According to r2SCAN+rVV10, the reaction MoO2Cl2 → MoO2Cl* + Cl* (dissociative adsorption) on bare TiN(100) (1.16 nm² cell) has a Bader charge of reacting Ti (TS) of 1.86 e, a Bader charge of reacting Mo (TS) of 1.72 e and a Bader charge of reacting Cl (TS) of -0.72 e.